First-principles data

formula; system; method; ⟨d(B–O)⟩ over 3 O neighbors of the defect B [Å]; ⟨d(Al–O)⟩ over 4 O neighbors of the defect Al [Å]
periclase (magnesium monoxide); defect pair of a B atom occupying a Mg lattice site and an Al atom occupying a Mg lattice site, defect charge +1, Cs point symmetry; PBEsol at r²SCAN's lattice; 1.527; 1.948